Calculated properties

2H epsilon-GaSe, Mg-for-Ga substitution (site 1 of 2), 1 in 16 by r2SCAN+D3(BJ) (remark: doubtful) -> net magnetic moment of the simulation cell (spin only) 0.223 Bohr magnetons, maximum site-projected spin moment 0.043 Bohr magnetons
Ni4SrO8 [R-3m, rhombohedral], Si-for-Ni substitution (site 1 of 2), 1 in 8 by HSE06 -> net magnetic moment of the simulation cell (spin only) 4 Bohr magnetons, maximum site-projected spin moment 1.665 Bohr magnetons
stannite SnCdCu2S4 [I-42m, tetragonal], Fe-for-Cu substitution, 1 in 8 by r2SCAN+rVV10 -> net magnetic moment of the simulation cell (spin only) 3.074 Bohr magnetons, maximum site-projected spin moment 2.866 Bohr magnetons
scheelite-type VYO4, Cu-for-vanadium substitution, 1 in 4 by GGA-PBEsol -> net magnetic moment of the simulation cell (spin only) 3.999 Bohr magnetons, maximum site-projected spin moment 0.986 Bohr magnetons